Relaxed structures from a DFT study of N on O's site next to Sb on Sn's site in SnO2 (P42/mnm)

They can include metastable forms and reference structures, such as a clean host or a free molecule. Learned potentials proposed many of the starting structures, and made any amorphous part.

A periodic cell (NO79SbSn39, charge +1, net moment 1 μB), relaxed in HSE06:
120
Lattice="9.5091 -4.7546 -6.3757 -4.7546 -9.5091 6.3757 -9.5091 4.7546 -6.3757" pbc="T T T"
O 0.919 -0.925 -11.161
O 1.472 -3.284 -9.564
O -1.46 -1.463 -9.57
Sn -0.001 -0.002 -9.564
O -3.308 1.463 -9.562
O -3.794 -5.722 -7.966
O -0.915 -3.824 -7.974
O 3.837 -3.827 -7.97
Sn -2.376 -2.37 -7.97
Sn 2.394 -2.361 -7.97
O -3.834 -0.922 -7.97
O 0.923 -0.921 -7.969
O -5.677 0.922 -7.968
N -3.302 -8.059 -6.423
O -1.453 -6.205 -6.448
O 3.295 -6.209 -6.375
Sn 4.754 -4.756 -6.376
Sn -4.765 -4.744 -6.365
Sn 0.025 -4.729 -6.384
O -3.299 -3.311 -6.385
O 1.466 -3.28 -6.375
O 6.212 -3.302 -6.375
O -6.208 -1.462 -6.375
O -1.455 -1.461 -6.37
Sn -4.755 -0.002 -6.375
Sn -0.002 -0.005 -6.375
O -8.054 1.46 -6.37
O -3.302 1.459 -6.375
O -5.682 -8.595 -4.784
O -0.915 -8.575 -4.792
O 3.828 -8.595 -4.786
Sn 7.11 -7.152 -4.773
Sn -7.133 -7.136 -4.783
Sn -2.359 -7.115 -4.758
Sn 2.377 -7.13 -4.784
O -3.83 -5.681 -4.793
O 0.907 -5.684 -4.791
O 5.671 -5.684 -4.78
O -0.931 -3.85 -4.793
O -5.686 -3.839 -4.776
O 3.836 -3.829 -4.782
Sn -7.136 -2.375 -4.78
Sn -2.385 -2.386 -4.785
Sn 2.39 -2.366 -4.78
O -8.605 -0.929 -4.773
O -3.835 -0.926 -4.783
O 0.935 -0.903 -4.771
O -5.675 0.927 -4.785
Sn -7.121 2.387 -4.785
O -1.45 -10.95 -3.193
Sn 0.007 -9.504 -3.184
Sn 4.744 -9.513 -3.197
O -3.296 -8.053 -3.182
O 1.461 -8.053 -3.187
O 6.206 -8.075 -3.174
O -6.216 -6.215 -3.188
O -1.45 -6.204 -3.185
O 3.3 -6.215 -3.188
Sn -9.502 -4.756 -3.198
Sn -4.763 -4.764 -3.186
Sn 4.753 -4.754 -3.188
Sn 0.008 -4.747 -3.19
O -8.067 -3.292 -3.182
O -3.308 -3.316 -3.197
O 1.462 -3.297 -3.196
O -6.214 -1.454 -3.192
O -1.465 -1.475 -3.189
Sn -9.481 0.03 -3.184
Sn -4.756 0 -3.189
Sn -0.017 -0.02 -3.183
O -3.301 1.456 -3.191
O -10.976 -1.464 -3.136
Sn 2.37 -11.891 -1.595
O 0.927 -10.427 -1.592
O -5.68 -8.593 -1.593
O -0.917 -8.58 -1.594
O 3.844 -8.61 -1.595
Sn -7.136 -7.137 -1.594
Sn -2.38 -7.135 -1.591
Sn 2.38 -7.129 -1.594
O -8.601 -5.658 -1.595
O -3.836 -5.683 -1.595
O 0.924 -5.672 -1.594
O -10.469 -3.788 -1.591
O -5.681 -3.837 -1.595
O -0.925 -3.837 -1.595
Sb -11.866 -2.357 -1.615
Sn -7.125 -2.374 -1.596
Sn -2.401 -2.401 -1.601
Sn 2.377 -2.384 -1.595
O -8.58 -0.912 -1.599
O -3.839 -0.93 -1.595
O 0.909 -0.942 -1.602
O 3.322 -10.982 -0.005
O -1.45 -10.95 0.003
Sn 0.005 -9.501 -0.003
O -3.301 -8.057 0.003
O 1.46 -8.052 -0.001
O -10.974 -6.182 -0.009
O -6.217 -6.213 -0.001
O -1.457 -6.21 0.004
Sn -9.491 -4.758 0.01
Sn -4.762 -4.764 -0.003
Sn 0 -4.752 0
O -8.06 -3.293 -0.006
O -3.309 -3.318 0.003
O -1.482 -1.492 0.001
Sn -0.058 -0.06 -0.005
O 0.927 -10.424 1.587
O -5.659 -8.581 1.603
O -0.923 -8.574 1.601
Sn -7.13 -7.138 1.596
Sn -2.381 -7.135 1.579
O -8.581 -5.674 1.6
O -3.829 -5.688 1.602
O -0.936 -3.853 1.605
O -1.455 -10.949 3.196
O -3.273 -8.031 3.234
O -6.199 -6.22 3.193
O -5.696 -8.607 4.773

A periodic cell (NO79SbSn39), relaxed in HSE06:
120
Lattice="9.5091 -4.7546 -6.3757 -4.7546 -9.5091 6.3757 -9.5091 4.7546 -6.3757" pbc="T T T"
O 0.914 -0.911 -11.199
O 1.447 -3.287 -9.569
O -1.451 -1.446 -9.57
O -3.271 1.439 -9.577
O -3.833 -5.68 -7.964
O -0.923 -3.828 -7.969
O 3.836 -3.838 -7.976
Sn -2.376 -2.368 -7.968
Sn 2.379 -2.381 -7.971
O -3.835 -0.916 -7.973
O 0.924 -0.921 -7.977
O -5.678 0.939 -7.971
O -3.345 -8.05 -6.352
O -1.467 -6.224 -6.384
O 3.298 -6.216 -6.378
Sn -4.754 -4.75 -6.376
Sn -0.004 -4.757 -6.379
Sn 4.752 -4.759 -6.376
O -3.3 -3.298 -6.381
O 1.459 -3.308 -6.382
O 6.196 -3.29 -6.371
O -6.214 -1.454 -6.376
O -1.456 -1.452 -6.378
Sn -4.762 0.009 -6.38
O -3.287 1.451 -6.374
O -8.02 1.411 -6.348
O -5.641 -8.621 -4.867
O -0.926 -8.588 -4.786
O 3.838 -8.584 -4.781
Sn -7.135 -7.128 -4.793
Sn -2.371 -7.122 -4.776
Sn 2.376 -7.133 -4.782
Sn 7.122 -7.132 -4.774
O -3.828 -5.672 -4.784
O 0.909 -5.69 -4.789
O 5.671 -5.679 -4.777
O -5.676 -3.833 -4.78
O -0.928 -3.839 -4.786
O 3.836 -3.838 -4.789
Sn -7.133 -2.379 -4.78
Sn -2.384 -2.379 -4.786
Sn 2.383 -2.383 -4.785
O -8.595 -0.931 -4.773
O -3.84 -0.928 -4.792
O 0.933 -0.931 -4.8
O -5.66 0.912 -4.767
Sn -7.11 2.357 -4.783
O -1.466 -10.957 -3.192
Sn -4.75 -9.51 -3.192
Sn -0.001 -9.507 -3.191
Sn 4.757 -9.512 -3.186
O -3.305 -8.054 -3.195
O 1.455 -8.054 -3.188
O 6.213 -8.051 -3.18
O -6.187 -6.238 -3.202
O -1.457 -6.205 -3.183
O 3.294 -6.208 -3.189
Sn -9.515 -4.759 -3.189
Sn -4.751 -4.754 -3.189
Sn 0.008 -4.75 -3.19
Sn 4.745 -4.745 -3.186
O -8.057 -3.303 -3.187
O -3.299 -3.303 -3.185
O 1.473 -3.323 -3.205
O -10.962 -1.451 -3.184
O -6.207 -1.462 -3.185
O -1.489 -1.441 -3.204
Sn -9.513 0.003 -3.188
Sn -4.74 -0.014 -3.185
Sn 0.037 -0.035 -3.166
O -3.287 1.448 -3.18
Sn 2.367 -11.876 -1.586
O 0.916 -10.427 -1.596
O -5.67 -8.59 -1.602
O -0.925 -8.586 -1.597
O 3.833 -8.586 -1.596
Sn -7.126 -7.134 -1.595
Sn -2.378 -7.131 -1.592
Sn 2.376 -7.13 -1.594
O -8.573 -5.676 -1.6
O -3.831 -5.675 -1.594
O 0.914 -5.683 -1.596
O -10.438 -3.844 -1.587
O -5.681 -3.841 -1.595
O -0.91 -3.822 -1.59
Sn -11.895 -2.392 -1.602
Sn -7.137 -2.381 -1.595
Sn -2.359 -2.37 -1.602
Sn 2.35 -2.347 -1.587
O -8.59 -0.922 -1.595
O -3.824 -0.925 -1.586
N 0.913 -0.911 -1.552
O -1.45 -10.969 -0.007
O 3.29 -10.949 0.005
Sn -4.751 -9.509 0.006
Sn -0.004 -9.506 0.001
O 1.455 -8.053 -0.001
O -3.3 -8.048 -0.002
O -10.917 -6.241 0.028
O -6.198 -6.219 0.002
O -1.454 -6.204 -0.002
Sn -9.499 -4.768 0.004
Sn 0.009 -4.756 0.003
Sn -4.751 -4.748 -0.002
O -8.053 -3.305 0
O -3.285 -3.285 -0.007
O -1.457 -1.407 0.024
Sb 0.034 -0.032 -0.039
O 0.928 -10.424 1.592
O -5.66 -8.6 1.617
O -0.924 -8.584 1.593
Sn -7.116 -7.144 1.6
Sn -2.374 -7.121 1.591
O -8.569 -5.675 1.604
O -3.823 -5.657 1.589
O -0.923 -3.823 1.591
O -1.431 -10.982 3.171
O -3.313 -8.016 3.172
O -6.201 -6.217 3.196
O -5.688 -8.574 4.852

A periodic cell (NO79SbSn39, charge +1, net moment 1 μB), relaxed in DD-r2SCAN (24.3% exact exchange):
120
Lattice="9.4416 -4.7208 -6.343 -4.7208 -9.4416 6.343 -9.4416 4.7208 -6.343" pbc="T T T"
O 0.914 -0.92 -11.103
O 1.46 -3.262 -9.514
O -1.447 -1.45 -9.521
Sn 0 -0.001 -9.514
O -3.285 1.452 -9.513
O -3.764 -5.68 -7.924
O -0.91 -3.795 -7.933
O 3.809 -3.797 -7.928
Sn -2.358 -2.351 -7.928
Sn 2.377 -2.343 -7.929
O -3.804 -0.916 -7.929
O 0.919 -0.914 -7.928
O -5.638 0.919 -7.926
N -3.278 -8.002 -6.391
O -1.44 -6.158 -6.416
Sn 0.025 -4.695 -6.351
O -3.277 -3.287 -6.352
O 3.274 -6.161 -6.341
Sn -4.73 -4.708 -6.333
Sn 4.721 -4.721 -6.343
O 1.455 -3.257 -6.341
O 6.167 -3.279 -6.341
O -6.162 -1.448 -6.342
O -1.441 -1.447 -6.336
Sn -4.72 -0.001 -6.342
Sn -0.001 -0.004 -6.342
O -7.998 1.448 -6.337
O -3.279 1.447 -6.342
O -5.644 -8.532 -4.759
O -0.909 -8.51 -4.768
O 3.8 -8.531 -4.761
Sn -7.082 -7.084 -4.758
Sn 2.361 -7.078 -4.759
O -3.799 -5.64 -4.769
O 0.903 -5.645 -4.766
O 5.633 -5.644 -4.755
O -5.647 -3.809 -4.751
O -0.927 -3.821 -4.767
O 3.808 -3.798 -4.757
Sn -7.085 -2.357 -4.755
Sn -2.367 -2.368 -4.76
Sn 2.374 -2.348 -4.755
O -3.805 -0.92 -4.758
O -5.635 0.923 -4.76
Sn -7.071 2.371 -4.76
Sn -2.34 -7.062 -4.733
Sn 7.06 -7.101 -4.748
O -8.542 -0.924 -4.748
O 0.932 -0.896 -4.746
O -1.437 -10.869 -3.176
Sn 0.008 -9.435 -3.168
Sn 4.711 -9.443 -3.18
O -3.274 -7.996 -3.166
O 1.45 -7.997 -3.171
O 6.161 -8.018 -3.157
O -6.169 -6.168 -3.171
O -1.437 -6.157 -3.167
O 3.279 -6.167 -3.171
Sn -9.433 -4.722 -3.181
Sn -4.728 -4.729 -3.169
Sn 0.008 -4.712 -3.172
Sn 4.72 -4.719 -3.171
O -8.011 -3.27 -3.165
O -3.285 -3.293 -3.181
O 1.451 -3.274 -3.18
O -1.451 -1.461 -3.173
O -6.168 -1.44 -3.175
Sn -9.415 0.029 -3.167
Sn -4.721 0.001 -3.173
Sn -0.014 -0.017 -3.166
O -3.279 1.445 -3.174
O -10.896 -1.451 -3.118
Sn 2.353 -11.806 -1.586
O 0.923 -10.354 -1.584
O -5.64 -8.529 -1.584
O -0.912 -8.516 -1.586
O 3.814 -8.544 -1.586
Sn -7.085 -7.085 -1.586
Sn -2.362 -7.083 -1.582
Sn 2.364 -7.078 -1.586
O -8.537 -5.619 -1.586
O -3.806 -5.644 -1.586
O 0.92 -5.633 -1.585
O -10.394 -3.758 -1.582
O -5.642 -3.807 -1.587
O -0.92 -3.807 -1.587
Sn -7.073 -2.356 -1.587
Sn -2.383 -2.383 -1.592
Sn 2.36 -2.367 -1.586
Sb -11.78 -2.339 -1.606
O -8.517 -0.907 -1.59
O -3.81 -0.924 -1.587
O 0.904 -0.937 -1.593
O -1.437 -10.869 0.004
O 3.302 -10.901 -0.005
Sn 0.005 -9.432 -0.002
O -3.278 -8.001 0.004
O 1.448 -7.995 0
O -6.17 -6.166 0
O -1.444 -6.163 0.005
O -10.894 -6.134 -0.008
Sn -9.422 -4.724 0.01
Sn -4.728 -4.73 -0.003
Sn 0 -4.717 0
O -8.004 -3.271 -0.006
O -3.287 -3.295 0.004
O -1.47 -1.479 0.001
Sn -0.057 -0.058 -0.004
O 0.923 -10.351 1.58
O -5.619 -8.516 1.596
O -0.918 -8.51 1.595
Sn -7.079 -7.086 1.588
Sn -2.363 -7.083 1.571
O -8.517 -5.635 1.592
O -3.799 -5.648 1.595
O -0.932 -3.824 1.598
O -1.442 -10.867 3.181
O -3.251 -7.974 3.22
O -6.152 -6.173 3.178
O -5.658 -8.543 4.75

A periodic cell (NO79SbSn39), relaxed in DD-r2SCAN (24.3% exact exchange):
120
Lattice="9.4416 -4.7208 -6.343 -4.7208 -9.4416 6.343 -9.4416 4.7208 -6.343" pbc="T T T"
O 0.908 -0.906 -11.142
O 1.434 -3.265 -9.519
O -1.44 -1.433 -9.521
O -3.251 1.427 -9.527
O -3.805 -5.641 -7.923
O -0.919 -3.798 -7.928
O 3.806 -3.808 -7.935
Sn -2.361 -2.35 -7.927
Sn 2.361 -2.363 -7.929
O -3.807 -0.911 -7.931
O 0.918 -0.915 -7.935
O -5.64 0.934 -7.93
O -1.456 -6.177 -6.351
O -3.327 -7.993 -6.318
O 3.275 -6.169 -6.345
Sn -4.722 -4.716 -6.343
Sn -0.006 -4.723 -6.345
Sn 4.717 -4.725 -6.343
O -3.279 -3.275 -6.347
O 1.446 -3.285 -6.349
O 6.15 -3.269 -6.338
O -6.169 -1.441 -6.343
O -1.445 -1.439 -6.345
Sn -4.729 0.009 -6.346
O -7.964 1.397 -6.314
O -3.267 1.439 -6.341
O -5.604 -8.557 -4.842
O -0.923 -8.525 -4.761
O 3.808 -8.52 -4.756
Sn -7.083 -7.079 -4.768
Sn -2.355 -7.07 -4.751
Sn 2.358 -7.082 -4.757
O 0.902 -5.651 -4.764
O -3.8 -5.633 -4.759
O 5.632 -5.64 -4.753
O -5.639 -3.803 -4.755
O -0.924 -3.809 -4.76
O 3.807 -3.809 -4.764
Sn -7.084 -2.361 -4.755
Sn -2.368 -2.361 -4.761
Sn 2.365 -2.366 -4.76
O -3.812 -0.923 -4.767
O 0.926 -0.926 -4.774
Sn -7.062 2.342 -4.758
Sn 7.07 -7.082 -4.749
O -8.534 -0.926 -4.748
O -5.623 0.908 -4.742
O -1.456 -10.876 -3.176
Sn -4.717 -9.442 -3.175
Sn -0.002 -9.439 -3.174
Sn 4.722 -9.444 -3.169
O -3.285 -7.998 -3.178
O 1.442 -7.998 -3.171
O 6.165 -7.996 -3.164
O -6.141 -6.192 -3.185
O -1.446 -6.159 -3.166
O 3.272 -6.161 -3.172
Sn -9.448 -4.725 -3.173
Sn -4.719 -4.72 -3.172
Sn 0.006 -4.716 -3.173
Sn 4.71 -4.711 -3.169
O -8.003 -3.281 -3.17
O -3.278 -3.28 -3.168
O 1.462 -3.303 -3.188
O -10.884 -1.439 -3.167
O -6.163 -1.449 -3.168
O -1.48 -1.426 -3.188
Sn -9.447 0.004 -3.171
Sn -4.708 -0.013 -3.169
O -3.267 1.436 -3.163
Sn 0.034 -0.033 -3.149
Sn 2.349 -11.791 -1.578
O 0.91 -10.354 -1.587
O -5.633 -8.527 -1.593
O -0.922 -8.523 -1.588
O 3.803 -8.523 -1.587
Sn -7.076 -7.083 -1.586
Sn -2.362 -7.079 -1.584
Sn 2.358 -7.079 -1.586
O -8.511 -5.636 -1.591
O -3.803 -5.636 -1.585
O 0.908 -5.645 -1.587
O -10.367 -3.815 -1.578
O -5.644 -3.811 -1.587
O -0.906 -3.792 -1.581
Sn -11.812 -2.374 -1.593
Sn -7.087 -2.363 -1.586
Sn -2.343 -2.352 -1.593
Sn 2.335 -2.333 -1.578
O -8.528 -0.916 -1.586
O -3.797 -0.92 -1.577
N 0.907 -0.906 -1.542
O -1.439 -10.889 -0.006
O 3.268 -10.869 0.005
Sn -4.718 -9.441 0.006
Sn -0.005 -9.438 0.001
O -3.28 -7.992 -0.001
O 1.441 -7.998 0
O -10.836 -6.196 0.029
O -6.153 -6.172 0.002
O -1.443 -6.158 -0.002
Sn -9.432 -4.734 0.004
Sn -4.718 -4.714 -0.001
Sn 0.008 -4.722 0.004
O -7.999 -3.282 0
O -3.265 -3.263 -0.007
O -1.447 -1.393 0.025
Sb 0.033 -0.031 -0.038
O 0.923 -10.351 1.584
O -5.623 -8.536 1.609
O -0.921 -8.521 1.585
Sn -7.067 -7.092 1.592
Sn -2.359 -7.07 1.584
O -8.507 -5.636 1.596
O -3.795 -5.617 1.581
O -0.919 -3.794 1.583
O -1.417 -10.904 3.154
O -3.295 -7.959 3.156
O -6.157 -6.171 3.18
O -5.651 -8.51 4.83

A periodic cell (NO79SbSn39, charge +1, net moment 1 μB), relaxed in r2SCAN:
120
Lattice="9.5192 -4.7596 -6.4013 -4.7596 -9.5192 6.4013 -9.5192 4.7596 -6.4013" pbc="T T T"
O 0.922 -0.925 -11.205
O 1.473 -3.287 -9.602
O -1.459 -1.462 -9.609
Sn 0.001 -0.001 -9.601
O -3.311 1.465 -9.601
O -3.799 -5.724 -7.997
O -0.916 -3.826 -8.006
O 3.841 -3.829 -8.001
Sn -2.377 -2.371 -8.001
Sn 2.397 -2.363 -8.001
O -3.836 -0.923 -8.002
O 0.926 -0.922 -8.001
O -5.683 0.925 -7.999
O -1.451 -6.208 -6.471
N -3.306 -8.068 -6.446
O 3.3 -6.213 -6.4
Sn 4.76 -4.76 -6.401
Sn -4.77 -4.747 -6.39
Sn 0.026 -4.733 -6.409
O -3.303 -3.313 -6.41
O 1.468 -3.283 -6.4
O 6.219 -3.306 -6.4
O -6.213 -1.461 -6.4
O -1.454 -1.46 -6.395
Sn -4.759 -0.001 -6.4
Sn 0 -0.004 -6.4
O -8.063 1.461 -6.395
O -3.306 1.46 -6.4
O -5.688 -8.601 -4.803
O -0.915 -8.582 -4.811
O 3.832 -8.601 -4.805
Sn 7.119 -7.158 -4.792
Sn -7.14 -7.142 -4.802
Sn -2.362 -7.122 -4.777
Sn 2.38 -7.136 -4.802
O -3.832 -5.685 -4.812
O 0.909 -5.691 -4.81
O 5.679 -5.689 -4.799
O -0.933 -3.852 -4.811
O -5.693 -3.84 -4.794
O 3.84 -3.831 -4.8
Sn -7.143 -2.376 -4.798
Sn -2.387 -2.387 -4.804
Sn 2.394 -2.367 -4.798
O -8.614 -0.931 -4.791
O -3.837 -0.926 -4.802
O 0.939 -0.903 -4.79
O -5.681 0.93 -4.804
Sn -7.128 2.391 -4.804
O -1.45 -10.959 -3.205
Sn 0.008 -9.513 -3.197
Sn 4.749 -9.52 -3.21
O -3.3 -8.061 -3.194
O 1.463 -8.061 -3.2
O 6.212 -8.083 -3.186
O -6.221 -6.219 -3.2
O -1.45 -6.209 -3.197
O 3.305 -6.219 -3.2
Sn -9.511 -4.761 -3.211
Sn -4.768 -4.767 -3.198
Sn 0.008 -4.751 -3.202
Sn 4.759 -4.758 -3.201
O -8.076 -3.296 -3.194
O -3.311 -3.319 -3.21
O 1.463 -3.301 -3.209
O -6.219 -1.453 -3.204
O -1.464 -1.474 -3.202
Sn -9.492 0.029 -3.195
Sn -4.76 0.001 -3.202
Sn -0.015 -0.018 -3.195
O -3.304 1.457 -3.203
O -10.986 -1.464 -3.149
Sn 2.372 -11.902 -1.601
O 0.93 -10.438 -1.598
O -5.686 -8.6 -1.599
O -0.918 -8.586 -1.6
O 3.846 -8.615 -1.601
Sn -7.143 -7.144 -1.6
Sn -2.382 -7.141 -1.597
Sn 2.383 -7.136 -1.6
O -8.607 -5.665 -1.601
O -3.838 -5.689 -1.6
O 0.926 -5.678 -1.599
O -10.477 -3.793 -1.596
O -5.687 -3.839 -1.601
O -0.926 -3.839 -1.601
Sb -11.879 -2.36 -1.619
Sn -7.132 -2.375 -1.601
Sn -2.402 -2.402 -1.607
Sn 2.38 -2.387 -1.6
O -8.587 -0.914 -1.605
O -3.841 -0.931 -1.601
O 0.912 -0.943 -1.608
O -1.449 -10.959 0.004
O 3.327 -10.991 -0.005
Sn 0.005 -9.51 -0.003
O -3.304 -8.066 0.004
O 1.461 -8.06 0
O -10.984 -6.187 -0.008
O -6.222 -6.218 0
O -1.457 -6.215 0.004
Sn -9.5 -4.763 0.011
Sn -4.766 -4.768 -0.003
Sn 0 -4.756 0
O -8.069 -3.297 -0.006
O -3.313 -3.321 0.004
O -1.481 -1.491 0.001
Sn -0.055 -0.057 -0.004
O 0.93 -10.435 1.594
O -5.664 -8.587 1.61
O -0.924 -8.581 1.609
Sn -7.137 -7.144 1.603
Sn -2.382 -7.141 1.586
O -8.588 -5.68 1.608
O -3.832 -5.693 1.609
O -0.939 -3.856 1.612
O -1.455 -10.958 3.21
O -3.279 -8.041 3.246
O -6.204 -6.225 3.207
O -5.703 -8.613 4.793
